| Compound | Space group | Case | Functional | Result |
|---|---|---|---|---|
| layered LiCoO2 | - | element: O, hole: whole | r²SCAN, with a whole hole | O K-edge E_0 (first inflection, FCH) 530.7 eV; O K-edge first-peak energy with a full core hole 531.1 eV; O K-edge XANES first-peak cross section (full core hole) 1.624 Mb; photon energy of the most intense O 1s NEXAFS resonance with a full core hole 531.1 eV |
| Cd4 O1 S3(110) surface | Pmn2_1 | - | DFT (r2SCAN) | E_surf 0.46 J/m^2 |